{"compound": "Au", "space_group": "Fm-3m", "system": "S on Au's site at the 1/2⟨110⟩ 60° dislocation, Burgers vector 1/2⟨110⟩, line along ⟨110⟩, glide plane (111), one defect per 8.7 Å of line", "method": "DFT (PBEsol)", "distance between S and its closest neighboring atom at the core [Å]": 2.46, "Löwdin Q(S), core site [e]": -0.52, "distance of the lowest-energy site from the dislocation core centre [Å]": 4.2, "ΔV/V (Voronoi) of its most favorable site in the clean core [%]": 4.7}
{"compound": "SiC", "space_group": "P6₃mc", "system": "S substituting for C at the C core of an intrinsic (vacancy-type) Frank partial, 4H polytype, Burgers vector 1/4[0001], line along ⟨11-20⟩, fault plane (0001), lowest core structure found, one defect per 12.3 Å of line", "method": "DFT (r2SCAN)", "dNN(S) at the dislocation core, q = +1 [Å]": 1.82, "net atomic charge of S at the dislocation core from Löwdin population analysis, charge state +1 [e]": 0.20, "Hirshfeld μ(S), core site, charge state +1 [μB]": 0.03, "distance from the dislocation core center to the most stable site, q = +1 [Å]": 1.6, "excess Voronoi volume of its most stable site in the clean dislocation core, for charge state +1 [%]": -0.4}